Calculated properties

At the TM level, ZrNbN2 [P4/mmm] shows a volume per atom of 11.3 Å3/atom.
According to vdW-DF2, Al4SnSb [P4/mmm] has a density of states within about 0.2 eV of the Fermi energy of 0.492 states/eV per atom.
According to DFT-PBEsol, LaZrZn6 [P-6m2] has a lowest optical phonon frequency at Γ (imaginary shown as negative) of 30.21 cm^-1.
According to DFT (LDA), K2AlH5 [P4/mmm] has a lowest optical phonon frequency at Γ (imaginary shown as negative) of 107.2 cm^-1.
According to PET-OMat-S (machine-learned potential), La2Cr2O3Te2 [I4/mmm] (remark: not the ground state) has an isotropic shear modulus μ (Hill approximation) of 21.85 GPa, a Young's modulus (Voigt–Reuss–Hill average) of 59.28 GPa, an elastic stiffness constant C11 of 148.5 GPa, an elastic stiffness constant C12 of 64.57 GPa, an elastic stiffness constant C13 of 45.93 GPa and an elastic stiffness constant C33 of 68.59 GPa.
According to r2SCAN+D3(BJ), TiSTe [P-6m2] (at 4.5 GPa) has a magnetization M of 0.03 μB/atom.
According to DFT-r2SCAN, Mg2Rh3In [Cmmm] (-0.75% uniaxial strain along [100]) has a lowest optical phonon frequency at Γ (imaginary shown as negative) of 86.70 cm^-1.
According to DFT-r2SCAN, CdHg4Se5 [I-4] (remark: without LO-TO splitting) has a top zone-centre optical mode of 181 cm^-1.
According to optPBE-vdW, GaRh3 [I4/mmm] has a density of states within about 0.2 eV of the Fermi energy of 0.891 states/eV per atom and a mean magnitude of the group velocity on the Fermi surface of 2.124 10⁵ m/s.
At the DFT-PBEsol level, SnGeSeTe [P4mm] (at 3 GPa) shows an a of 4.121 Å, a lattice parameter c of 6.009 Å, a crystallographic density D_x of 6.476 g/cm3, an average nearest-neighbour interatomic distance of 2.749 Å, a minimum first-shell distance around Ge of 2.575 Å and a longest Ge bond length in the first coordination shell of 2.575 Å.
According to BEEF-vdW, Mg3HgO4 [P-6m2] (remark: without LO-TO splitting) has a top zone-centre optical mode of 542 cm^-1.
According to PET-OMat-S (machine-learned potential), SrGaAlSe4 [P4/nbm] has a bulk modulus K of 26 GPa.
At the r2SCANh level, LiNbO2 [P63/mmc] (+1.6% biaxial strain in the (11-20) plane) shows a computed E_g of 2.22 eV.
According to DFT-PBEsol, BaPtGaSn2 [Imm2] has a volume per atom of 24.8 Å3/atom.
At the PBEsol+SOC level, V3GaO8 [Cm] shows a maximum local spin moment of 0.899 Bohr magnetons and a largest single-atom μ_orb (magnitude) of 0.018 Bohr magnetons.
At the AM05 level, Ta2V3Mn [R-3m] shows a density of states within about 0.2 eV of the Fermi energy of 0.468 states/eV per atom.
According to DFT-r2SCAN, germanium(IV) oxide [Ima2] has a lattice parameter c of 5.085 Å and a crystallographic density D_x of 3.014 g/cm3. In the lab, GeO2 (α) shows a density of 6.239 g/cm³.
According to DFT-r2SCAN, Ba2La2O2S3 [C2/m] (on the lattice of Sr2La2O2S3) has a lowest optical phonon frequency at Γ (imaginary shown as negative) of 70.19 cm^-1, a direction-averaged optical dielectric constant of 4.570 and a static refractive index n(0) averaged over directions of 2.138.
At the PET-MAD-S 1.6 (machine-learned potential) level, Cu3In [I4/mmm] (remark: without LO-TO splitting) shows a top zone-centre optical mode of 210 cm^-1.
According to DFT-r2SCAN, LaSc3N4 [P-6m2] has a volume per atom of 15.7 Å3/atom.
According to HSE06+BSE, Mg2PN3 [Cmc2_1] (-1% uniaxial strain along [001]) has an E_b^exc of the direct-exciton ground state of 0.590 eV and a refractive index at 589 nm including excitonic effects of 2.091.
According to HSE03, TiMo3 [Immm] has a volume per atom of 15.4 Å3/atom.
According to DFT-r2SCAN, TiRu7 [Fm-3m] (remark: without LO-TO splitting) has a top zone-centre optical mode of 221 cm^-1.
At the DFT-HSE06 level, TaIrZn [Imm2] shows a computed E_g of 0.00 eV.